Computed values

r2SCAN with a full core hole gives an O atom (of a hydroxyl; neighbours Ga at 2.12 Å (which has 5 O), In at 2.23 Å (6 O), In at 2.27 Å (5 O); H at 0.964 Å; 0.96 Å from the defect) at interstitial H (charge +1; as a hydroxyl; nearest metals In at 2.6 Å, Ga at 2.6 Å, In at 3.0 Å, Ga at 3.0 Å and Zn at 3.5 Å) in amorphous InGaZnO4 of low density (5.53 g/cm³) (1 eV broadening, energy scale calibrated to ZnO's measured peak) (remark: such values missed their lab check; a learned potential made the glass; includes a lasting rearrangement of the glass) an O K-edge absorption onset at a cross section of 0.25 Mb of 533.25 eV, a centre of gravity of the oxygen K-edge X-ray absorption spectrum over 528–548 eV of 539.46 eV, an energy position of peak 1 of 2 in the O K-edge X-ray absorption near-edge structure of 535.1 eV and a hν at the 2nd of 2 O K-edge absorption maxima of 541.1 eV.